{"compound": "Ta₆O", "space_group": "C2/m, No. 12", "method": "HSE06", "mean atomic volume [A^3/atom]": 16.4}